amorphous ZrO2 film with TiN(001) top and bottom electrodes, interface 1 by DFT (r2SCAN) (remark: one small model of the interface) → areal density of N-Zr bonds from electrode to oxide 6.0 per nm², mean length of N-Zr bonds from electrode to oxide 2.46 Å, areal density of Ti-O bonds from electrode to oxide 10.3 per nm², mean length of Ti-O bonds from electrode to oxide 2.12 Å